{"formula": "TeO₂", "sg": "Ima2", "xc": "DFT-LDA", "remark": "doubtful: it includes the strain energy of another functional's geometry", "enthalpy of formation [eV/atom]": -1.29, "lab value": "TeO2 (P41212): formation enthalpy -322.6 kJ/mol, or -1.115 eV/atom (298 K)"}